Calculated properties

1. γ-InSe (R3m) doped with Zn on 2% of the In sites (3.4×10²⁰ cm⁻³), bulk layered host, neutral dopants in periodic supercell geometry at the site neighboring 3 Se and 1 In (bottom half of the layer in z), lattice held at undoped r2SCAN+rVV10 values, site sym. 3m, w/o SOC: LAK on r2SCAN+rVV10 geometries (remark: the same calculation in HSE06 missed its lab check; another form is close in energy, and other methods may prefer it) optical effective mass along c (undoped host with as many holes in rigid bands) 0.219 m_e, optical effective mass perpendicular to c (undoped host with as many holes in rigid bands) 1.44 m_e
2. anatase TiO2 (I41/amd) with F on 3.12% of the O sites (1.8×10²¹ cm⁻³), periodic array of neutral dopants, at the undoped r2SCAN lattice, no spin-orbit coupling: LAK on r2SCAN geometries (remark: the same calculation in HSE06 missed its lab check) optical effective mass along c (undoped host with as many electrons in rigid bands) 13.5 m_e, optical effective mass perpendicular to c (undoped host with as many electrons in rigid bands) 0.782 m_e
3. InGaZnO4:Si (R3m) at a doping concentration of 4.9×10²⁰ cm⁻³ (4% of Ga replaced), crystal with separate Ga and Zn layers, neutral dopants in a periodic supercell, undoped r2SCAN lattice parameters, without SOC: TASK on r2SCAN geometries (remark: the same calculation in HSE06 missed its lab check) optical effective mass along c (undoped host with as many electrons in rigid bands) 0.376 m_e, optical effective mass perpendicular to c (undoped host with as many electrons in rigid bands) 0.366 m_e
4. InGaZnO4:H (R3m) at a doping concentration of 4.9×10²⁰ cm⁻³ (1% of O replaced), Ga/Zn layer-ordered crystal, charge-neutral dopants repeated periodically, Ga_1Zn_3-coordinated site, cell at the pristine-host r2SCAN lattice, spin-orbit omitted: r²SCAN (remark: the same calculation in HSE06 missed its lab check) optical effective mass along c (undoped host with as many electrons in rigid bands) 0.355 m_e, optical effective mass perpendicular to c (undoped host with as many electrons in rigid bands) 0.354 m_e
5. InN (P63mc) with S on 6.25% of the N sites (2.0×10²¹ cm⁻³), periodic array of neutral dopants, at the undoped r2SCAN lattice, no spin-orbit coupling: r²SCAN (remark: the same calculation in HSE06 missed its lab check) optical effective mass along c (undoped host with as many electrons in rigid bands) 0.549 m_e, optical effective mass perpendicular to c (undoped host with as many electrons in rigid bands) 0.590 m_e
6. 2H-MoTe2 (P63/mmc) with Ta on 2% of the Mo sites (2.6×10²⁰ cm⁻³), bulk layered crystal, periodic array of neutral dopants, at the undoped r2SCAN+rVV10 lattice, no spin-orbit coupling: r2SCAN on r2SCAN+rVV10 geometries (remark: the same calculation in HSE06 missed its lab check) optical effective mass along c (undoped host with as many holes in rigid bands) 1.85 m_e, optical effective mass perpendicular to c (undoped host with as many holes in rigid bands) 1.14 m_e
7. γ-InSe (R3m) doped with P on 2% of the Se sites (3.4×10²⁰ cm⁻³), no SOC, bulk layered, periodic neutral dopants at the undoped r2SCAN+rVV10 lattice constants, 3m site beside 3 In, lower half of the layer in z: LAK on r2SCAN+rVV10 geometries (remark: the same calculation in HSE06 missed its lab check; another form is close in energy, and other methods may prefer it) optical effective mass along c (undoped host with as many holes in rigid bands) 0.219 m_e, optical effective mass perpendicular to c (undoped host with as many holes in rigid bands) 1.44 m_e
8. GaAlAs2:Si (P-4m2, [Si] = 6.8×10²⁰ cm⁻³, 6.25% of Ga sites), periodically doped ordered alloy, neutral impurities, r2SCAN cell parameters from before doping, excluding SOC: LAK on r2SCAN geometries (remark: the same calculation in HSE06 missed its lab check) optical effective mass along c (undoped host with as many electrons in rigid bands) 0.395 m_e, optical effective mass perpendicular to c (undoped host with as many electrons in rigid bands) 0.337 m_e
9. GaAlAs2:Be (P-4m2, [Be] = 6.8×10²⁰ cm⁻³, 6.25% of Al sites), periodically doped ordered alloy, neutral impurities, r2SCAN cell parameters from before doping, excluding SOC: r²SCAN (remark: the same calculation in HSE06 missed its lab check) optical effective mass along c (undoped host with as many holes in rigid bands) 0.482 m_e, optical effective mass perpendicular to c (undoped host with as many holes in rigid bands) 0.485 m_e
10. α-Ga2O3 (R-3c) with 1.04 % of the O atoms substituted by F, i.e. 6.5×10²⁰ F per cm³, without spin-orbit coupling, periodic arrangement of neutral dopant atoms, undoped bulk r2SCAN cell dimensions: TASK on r2SCAN geometries (remark: the same calculation in HSE06 missed its lab check) optical effective mass along c (undoped host with as many electrons in rigid bands) 0.401 m_e, optical effective mass perpendicular to c (undoped host with as many electrons in rigid bands) 0.382 m_e
11. rutile GeO2 (P42/mnm) with Cl/(Cl+O) = 2.08% (1.5×10²¹ cm⁻³), without spin-orbit coupling, periodic arrangement of neutral dopant atoms, undoped bulk r2SCAN cell dimensions: HSE06 on r2SCAN geometries (remark: this method missed its lab check) optical effective mass along c (undoped host with as many electrons in rigid bands) 0.408 m_e, optical effective mass perpendicular to c (undoped host with as many electrons in rigid bands) 0.510 m_e
12. rutile GeO2 (P42/mnm) doped with H on 1.04% of the O sites (7.5×10²⁰ cm⁻³), without spin-orbit coupling, periodic arrangement of neutral dopant atoms, undoped bulk r2SCAN cell dimensions: r²SCAN (remark: the same calculation in HSE06 missed its lab check) optical effective mass along c (undoped host with as many electrons in rigid bands) 0.357 m_e, optical effective mass perpendicular to c (undoped host with as many electrons in rigid bands) 0.447 m_e
13. bulk GaN (P63mc) in which titanium occupies 2.78% of the gallium positions (impurity density 1.2×10²¹ cm⁻³), supercell with periodic neutral dopants, lattice constants from r2SCAN for the undoped host, m site, no spin-orbit: LAK on r2SCAN geometries (remark: the same calculation in HSE06 missed its lab check; another form is close in energy, and other methods may prefer it; dopant states pin the Fermi level, so the carrier count is an estimate) optical effective mass along c (undoped host with as many electrons in rigid bands) 0.233 m_e, optical effective mass perpendicular to c (undoped host with as many electrons in rigid bands) 0.259 m_e
14. GaN (P63mc) with Zr on 6.25% of the Ga sites (2.7×10²¹ cm⁻³), periodic array of neutral dopants, at the undoped r2SCAN lattice, no spin-orbit coupling: LAK on r2SCAN geometries (remark: the same calculation in HSE06 missed its lab check; dopant states pin the Fermi level, so the carrier count is an estimate) optical effective mass along c (undoped host with as many electrons in rigid bands) 0.481 m_e, optical effective mass perpendicular to c (undoped host with as many electrons in rigid bands) 0.538 m_e